DFT results

gaseous GaMe2(iBu), name: isobutyldimethylgallium by r2SCAN-D4//ωB97X-D3(BJ) (remark: not checked against measurements; the ion is at best metastable) => adiabatic electron affinity 0.02 eV, anion vertical detachment energy 0.77 eV
gaseous SiH2(nPr), name: dihydrido(propyl)silicon by ωB97M-V//ωB97X-D3(BJ) => adiabatic electron affinity 1.30 eV
gaseous SiMe2(dmp), name: (3-dimethylaminopropyl)dimethylsilicon by ωB97M-V//ωB97X-D3(BJ) (remark: not checked against measurements) => adiabatic electron affinity 0.98 eV
gaseous Cu(acac)(NCMe), name: (acetonitrile)(acetylacetonato)copper by B2GP-PLYP-D3(BJ)//ωB97X-D3(BJ) (remark: not checked against measurements; the ion is at best metastable; a dipole-bound anion wouldn't show in this basis) => adiabatic electron affinity -0.14 eV
gaseous RhCp(C2H4)2, name: (cyclopentadienyl)bis(ethylene)rhodium by r2SCAN-D4//ωB97X-D3(BJ) (remark: not checked against measurements; the ion is at best metastable) => adiabatic electron affinity 0.00 eV, anion vertical detachment energy 0.52 eV
gaseous CF3SO3H, name: trifluoromethanesulfonic acid by B2GP-PLYP-D3(BJ)//ωB97X-D3(BJ) (remark: not checked against measurements) => adiabatic electron affinity (the anion is in loosely held pieces) 1.86 eV, anion vertical detachment energy (the anion is in loosely held pieces) 5.24 eV
gaseous WI, name: tungsten monoiodide by CCSD(T)//ωB97X-D3(BJ) (remark: not checked against measurements; includes a large, rough spin-orbit shift; a ground state's spin is unsure) => adiabatic electron affinity 1.77 eV
gaseous SeF5, name: selenium pentafluoride by PBE0-D3(BJ)//ωB97X-D3(BJ) (remark: this method's mean absolute error is over its lab check's limit) => adiabatic electron affinity 5.05 eV
gaseous Ir(SiH3)(CO), name: carbonyl(silyl)iridium by B2GP-PLYP-D3(BJ)//ωB97X-D3(BJ) (remark: not checked against measurements; includes a large, rough spin-orbit shift) => adiabatic electron affinity 1.93 eV
gaseous TeO2F, name: fluorodioxotellurium by ωB97M-V//ωB97X-D3(BJ) => adiabatic electron affinity 4.33 eV
gaseous GeMe3(OAc), name: (acetato)trimethylgermane by ωB97M-V//ωB97X-D3(BJ) (remark: not checked against measurements; the ion is at best metastable) => adiabatic electron affinity (the anion is in loosely held pieces) -0.74 eV, anion vertical detachment energy (the anion is in loosely held pieces) 2.97 eV
gaseous GaMe3(NH3), name: amminetrimethylgallium by ωB97M-V//ωB97X-D3(BJ) (remark: not checked against measurements; the ion is at best metastable; a dipole-bound anion wouldn't show in this basis) => adiabatic electron affinity (the anion is in loosely held pieces) -0.67 eV
gaseous OCH2CF3, name: 2,2,2-trifluoroethoxyl radical by PBE0-D3(BJ)//ωB97X-D3(BJ) (remark: this method's mean absolute error is over its lab check's limit) => adiabatic electron affinity 2.33 eV
gaseous Zn(iPr)2, name: diisopropylzinc by ωB97M-V//ωB97X-D3(BJ) (remark: not checked against measurements; the ion is at best metastable) => adiabatic electron affinity -0.38 eV, anion vertical detachment energy 0.27 eV
gaseous BH, name: boron monohydride by CCSD(T)//ωB97X-D3(BJ) (remark: not checked against measurements; more diffuse functions might bind the anion more) => adiabatic electron affinity 0.10 eV, anion vertical detachment energy 0.09 eV
gaseous MoCp2(OH)2, name: bis(cyclopentadienyl)dihydroxomolybdenum by r2SCAN-D4//ωB97X-D3(BJ) (remark: not checked against measurements; a ground state's spin is unsure) => adiabatic electron affinity (the anion is rearranged) 0.71 eV, anion vertical detachment energy (the anion is rearranged) 1.87 eV
gaseous Si(allyl)F3, name: (allyl)trifluorosilane by PBE0-D3(BJ)//ωB97X-D3(BJ) (remark: not checked against measurements; the ion is at best metastable) => adiabatic electron affinity -0.58 eV, anion vertical detachment energy 2.56 eV
gaseous YF, name: yttrium monofluoride by PBE0-D3(BJ)//ωB97X-D3(BJ) (remark: not checked against measurements; more diffuse functions might bind the anion more) => adiabatic electron affinity 0.45 eV, anion vertical detachment energy 0.49 eV
gaseous NbO(NH2), name: amidooxoniobium by PBE0-D3(BJ)//ωB97X-D3(BJ) (remark: not checked against measurements; a ground state's spin is unsure) => adiabatic electron affinity 1.00 eV, anion vertical detachment energy 1.21 eV
gaseous GeH(iPr), name: hydrido(isopropyl)germanium by ωB97M-V//ωB97X-D3(BJ) (remark: not checked against measurements) => adiabatic electron affinity 0.84 eV
gaseous WO2H, name: hydridodioxotungsten by CCSD(T)//ωB97X-D3(BJ) (remark: not checked against measurements; a ground state's spin is unsure) => adiabatic electron affinity 2.09 eV, anion vertical detachment energy 2.43 eV
gaseous GeF3(py), name: trifluoro(pyridine)germanium by ωB97M-V//ωB97X-D3(BJ) (remark: not checked against measurements) => adiabatic electron affinity (the anion is in loosely held pieces) 3.61 eV
gaseous CH3CFCH by ωB97M-V//ωB97X-D3(BJ) (remark: not checked against measurements) => adiabatic electron affinity (the anion is in loosely held pieces) 2.01 eV
gaseous COS, name: carbonyl sulfide by r2SCAN-D4//ωB97X-D3(BJ) (remark: not checked against measurements; the ion is at best metastable) => adiabatic electron affinity 0.05 eV, anion vertical detachment energy 1.48 eV
gaseous Si(CF3)2, name: bis(trifluoromethyl)silicon by PBE0-D3(BJ)//ωB97X-D3(BJ) (remark: this method's mean absolute error is over its lab check's limit) => adiabatic electron affinity 2.46 eV
gaseous TiCl(NEt2), name: chloro(diethylamido)titanium by ωB97M-V//ωB97X-D3(BJ) (remark: not checked against measurements) => adiabatic electron affinity (the anion is rearranged) 0.67 eV
gaseous MoCl4(NMe3), name: tetrachloro(trimethylamine)molybdenum by ωB97M-V//ωB97X-D3(BJ) (remark: not checked against measurements) => adiabatic electron affinity 2.70 eV
gaseous SiH3(Me-amd), name: (N,N'-dimethylacetamidinato)silane by ωB97M-V//ωB97X-D3(BJ) (remark: not checked against measurements; the ion is at best metastable; a dipole-bound anion wouldn't show in this basis) => adiabatic electron affinity -0.75 eV
gaseous IrCp(CO)(SMe2), name: carbonyl(cyclopentadienyl)(dimethyl sulfide)iridium by ωB97M-V//ωB97X-D3(BJ) (remark: not checked against measurements; the ion is at best metastable; a dipole-bound anion wouldn't show in this basis) => adiabatic electron affinity (the anion is in loosely held pieces) -0.16 eV
gaseous SiEt(NMe2), name: (dimethylamido)(ethyl)silicon by ωB97M-V//ωB97X-D3(BJ) (remark: not checked against measurements; more diffuse functions might bind the anion more; the ion is at best metastable) => adiabatic electron affinity -0.18 eV, anion vertical detachment energy 0.15 eV
gaseous Al(NEtMe)3, name: tris(ethylmethylamido)aluminium by r2SCAN-D4//ωB97X-D3(BJ) (remark: not checked against measurements; the ion is at best metastable) => adiabatic electron affinity 0.01 eV, anion vertical detachment energy 1.04 eV
gaseous Mn(CO)4, name: tetracarbonylmanganese by PBE0-D3(BJ)//ωB97X-D3(BJ) (remark: not checked against measurements; the double hybrid and the other functionals disagree; a ground state's spin is unsure) => adiabatic electron affinity 2.16 eV